Computed values

hybrid DFT (HSE06) predicts that a (11-20)-oriented film of YScN2 (film thickness ~8 Å) has a VBM depth below vacuum of 3.46 eV.
DFT (PBE) gives the (11-20) surface of In2AlAsSb2 (P3m1) (6.7 Å film) a VBM depth below vacuum of 4.87 eV.
PW91 predicts that the (0001) surface of Li2MnO2 (P-3m1) (5.2 Å film) has a net magnetization of 1.00 μB/atom.
DFT (PBEsol) gives a (10-10)-oriented surface of 4H-SiC (H-passivated thin film, t = 5.3 Å) an electron affinity of 2.05 eV.
DFT (PBEsol) predicts that a (010)-oriented surface of orthorhombic Si2N2O (Cmc2_1, #36) (11.1 Å thick) has a VBM depth below vacuum of 6.61 eV.
HSE06@PBE predicts that a sheet of WMoO6 (Pmn21) (1 layer) (remark: doubtful) has a VBM depth below vacuum of 9.30 eV.
r2SCAN+rVV10 predicts that BaPbTi2O6 (Imm2) (remark: doubtful: the cell and its end members may not have kept one structure) has a ΔH_mix relative to BaTiO3 (Amm2) and PbTiO3 (Amm2) of 2.032 meV/atom.
DFT (r2SCAN) predicts that Ti2GeSi3 (C2) has an electronic density of states near the Fermi level (within about 0.4 eV) of 0.334 states/eV per atom.
DFT (PBEsol) gives cubic HfSrO3 a length of lattice vector a of 4.096 Å, a density of 7.590 g/cm3, an avg. NN distance rNN of 2.218 Å and an average distance d_avg from Hf to the 6 nearest atoms of 2.048 Å. In experiments on it, a = 4.08 Å (perovskite, cubic perovskite cell). In experiments on HfSrO3 (orthorhombic perovskite, Pnma), the density is 7.6 g/cm³.
PBE+D3(BJ) predicts that an ultrathin sheet of trigonal CuI (P3m1, #156) (2 layers thick) has a cleavage energy of 0.34 J m-2.
DFT-LDA predicts that trigonal Ca6As3Br2Cl (P31m, #157) (remark: doubtful) has a hole conductivity effective mass (directional harmonic mean) of 1.004 m_e.
DFT (PBEsol) gives hafnium replacing titanium (Hf_{Ti}) (site 3 of 3) in trigonal Al2VTi3C2 (P3m1, #156) (substituted fraction x = 1/12) an electronic density of states near the Fermi level (within about 0.4 eV) of 0.443 states/eV per atom.
DFT (r2SCAN) gives Sn2Ge3CSi4 (Cm) (remark: doubtful: the cell and its end members may not have kept one structure) a ΔH_mix relative to SnGe2Si2 (Cm) and SnC2Si2 (Cm) of 93.34 meV/atom.
DFT (PBEsol) gives the (110) surface of AgO4I (I-42m) (7.4 Å film) a VBM depth below vacuum of 6.74 eV.
PET-MAD-S 1.6+D3(BJ) (machine-learned potential) gives monoclinic BiSbS3 (Cm, #8) a formation energy from the elements of -0.42 eV atom⁻¹.
DFT-LDA predicts that an ultrathin sheet of orthorhombic Ge2PBr (Pmn2_1, #31) (2 layers thick) has an electron affinity of 4.60 eV.
DFT-LDA predicts that a (110)-oriented film of NaKH2 (roughly 10 Å in thickness, a {100} face of the cubic parent, outermost potassium substituted with silver) has a VBM depth below vacuum of 4.32 eV.
Stillinger-Weber (force field) predicts that Hg4TeSe3 (P-43m) has an atomic volume of 29.5 Å^3/atom.
DFT (PBE) gives trigonal VSc2N3 (P-3m1, #164) a compression modulus of 233 GPa.
DFT (PBEsol) gives a (010)-oriented surface of orthorhombic Ag2GeS3 (Cmc2_1, #36) (3.5 Å thick) a surface formation energy of 0.27 J m-2.
DFT (PBEsol) predicts that neutral calcium on the tungsten site (CaW) (site 2 of 2) in tetragonal W2CaBaO8 (I-4, #82) (24-atom supercell, referenced to the pure elements) (remark: doubtful) has a formation enthalpy of 5.92 eV.
DFT (PBE) gives Au2Cu (P-3m1) (remark: doubtful) an electronic density of states near the Fermi level (within about 0.4 eV) of 0.324 states/eV per atom.
DFT-LDA gives an ultrathin sheet of monoclinic MoSeS (C2/m, #12) (2 layers thick) a VBM depth below vacuum of 5.24 eV.
DFT (PBE) gives orthorhombic CoWB (Pnma, #62) (remark: doubtful: it includes the strain energy of another functional's geometry) a formation energy from the elements of -0.44 eV atom⁻¹.